Calculated properties

Calculations on Hf1 K2 Nb1 O6 (Fm-3m, no. 225) with DFT (LDA) yield an E_form of -2.89 eV atom⁻¹. Calculations on As4 B1 Ga1 In2 (Pmm2, no. 25) with SCAN+rVV10 (remark: doubtful: it includes the strain energy of another functional's geometry) yield an E_form of -0.08 eV atom⁻¹. With PET-OMAD-S+D3(BJ) (machine-learned potential), we obtain for Cu2 In1 O4 Y1 (P-6m2, no. 187) (2:2 superlattice) a V/N of 14.1 Å3/atom. With DFT-PBEsol, we obtain for Nb2VAlN2 (Imm2) (remark: without LO-TO splitting) a maximum zone-center phonon frequency (no LO-TO splitting) of 681 cm-1. With DFT (r2SCAN), we obtain for Co2 Pt1 Ti1 (P4/mmm, no. 123) (remark: doubtful) a wavenumber of the lowest-lying optical phonon at the Brillouin zone centre (negative if imaginary) of 141.4 cm-1. With hybrid DFT (HSE06), we obtain for Ag5 Sn1 (P-62m, no. 189) (+2% (0001) biaxial strain) (remark: doubtful) a strain-induced change in total energy of 6.832 meV/atom. Calculations on Bi1 Lu2 O6 Sb1 (R3, no. 146) (+1% (0001) biaxial strain) with DFT (r2SCAN) (remark: doubtful) yield a static εr of 9.4. With DFT (r2SCAN), we obtain for FrRuCl4F2 (P-1) (remark: not the ground state) an E_form of -1.52 eV atom⁻¹. Calculations on Al3 N1 P2 (P63mc, no. 186) with DFT (r2SCAN) (remark: without LO-TO splitting) yield a maximum zone-center phonon frequency (no LO-TO splitting) of 756 cm-1. Calculations on Cu1 La1 Pb1 (P63mc, no. 186) with PET-OMAD-S (machine-learned potential) yield a wavenumber of the lowest-lying optical phonon at the Brillouin zone centre (negative if imaginary) of 75.97 cm-1. Calculations on Ga1 La3 Sn2 (P-3m1, no. 164) with DFT (r2SCAN) (remark: without LO-TO splitting) yield a maximum zone-center phonon frequency (no LO-TO splitting) of 135 cm-1. Calculations on HfSn2S6 (P-31m) (on the lattice of HfTi2S6) with HSE06+D3(BJ) yield a wavenumber of the lowest-lying optical phonon at the Brillouin zone centre (negative if imaginary) of 34.37 cm-1.